DFT results

## cubic WN in Pm-3m, cubic, bromine trapped by the tungsten vacancy
r2SCAN+rVV10 on rescaled r2SCAN geometries results
remark: not checked against measurements; the lowest interstitial has a host atom off its site, which may take a high barrier to reach; in the undisturbed crystal it would dissolve less, bind to vacancies much more strongly and perhaps move faster; the small cell strains the interstitial, raising its energy
log₁₀ cv for 50% Br trapping at 100 °C (cv in vacancies per host atom): -63.7
log₁₀ cv for 50% Br trapping at 400 °C (cv in vacancies per host atom): -35.3
log₁₀ cv for 50% Br trapping at 800 °C (cv in vacancies per host atom): -22.2

## orthorhombic NiSi in Pnma, orthorhombic, randomly distributed Nb_Ni substitutional defects, 12.0 defects per 100 lattice sites, i.e. 24% of the Ni sublattice, static lattice, directionally averaged
LDA + Kubo-Greenwood on PBEsol geometries results
remark: the lattice partly rebuilt itself on relaxing; a cell changed shape, which a film might not allow; not fully relaxed
residual electrical resistivity: 204 μΩ cm
concentration-normalised residual resistivity of the defects: 17 μΩ cm per % of sites

## Si dangling bond (backed by two C and one N) with As substituted for the Si, near the interface of nitrided SiO2 on 4H-SiC(11-20), 0.7 Å into the 4H-SiC from interface 2
HSE06 results
remark: one site in one model; not checked against measurements
passivation reaction energy (negative if exothermic) exchanging atoms with grey As and Si (Fermi level at mid-gap of 4H-SiC): 0.28 eV

## Ru2Al3 in I4/mmm, free-standing 2.86 nm thick (001) film, 20 atomic layers, both faces Al-terminated and cut 1.26 Å above the next Ru layer, 300 K, current along [110]
PBEsol + non-self-consistent spin-orbit coupling on rescaled r2SCAN geometries results
remark: not checked against measurements
ballistic conductance divided by width (Gb/W): 18.2 G₀/nm
ballistic conductance per unit cross-sectional area: 0.493 ×10¹⁵ S/m²
per-area ballistic conductance ratio (G/A)/(G/A)_bulk: 0.967
ratio of electrical conductivity to that of the bulk for a common constant relaxation time: 1.03

## rocksalt MgO, technetium-on-magnesium substitution (Tc_Mg), q = -1
r²SCAN results
remark: such values missed their lab check
mean initial-state O 1s binding energy shift of 6 atoms at 2.2 Å from the defect centre, relative to the pristine crystal: -0.43 eV

## aqueous cleavage of the Si-Sb bond of Si(OH)3-SbH2 (a cluster model of antimony-doped silicon) by water, in neat water with 3 additional explicit waters, associative route
ωB97M-V/SMD//B3LYP-D4 results
remark: this method missed its lab check; the change with temperature is unreliable
ΔG‡ at 80 °C (maximum rise in G from the reactants or any prior minimum): 69.5 kJ mol⁻¹
per-bond log10 TST rate (rate in s⁻¹) in water alone at T = 80 °C: 2.6
ΔG‡ at 160 °C (maximum rise in G from the reactants or any prior minimum): 82.9 kJ mol⁻¹
per-bond log10 TST rate (rate in s⁻¹) in water alone at T = 160 °C: 3.0

## SrO-terminated tetragonal SrTiO3(001), hydroxylated and reconstructed, with bridging OH (two Sr each) and lattice OH, and Br in place of 1.7 OH per nm², reaction OH(surface) + 1/2 Br2(g) → Br(surface) + 1/2 O2(g) + 1/2 H2(g), 1.21 nm² surface cell
rev-vdW-DF2//r2SCAN+rVV10 results
remark: not checked against measurements
mean energy change of the reaction on going from zero to this coverage: 0.90 eV

## bare anatase TiO2(001), etch step CF3I(g) → CF3 (on 1 O and 1 Ti) + I (on 1 Ti), with the surface's Ti-O parted (CF3I breaking its C-I bond), 1.28 nm² cell
r2SCAN+rVV10 results
remark: not checked against measurements; the surface is metastable, as it has a lower form
binding energy of the reactant on the surface before reaction (negative if bound): -0.86 eV
reaction energy ΔEr from the isolated reactants to the product: -2.71 eV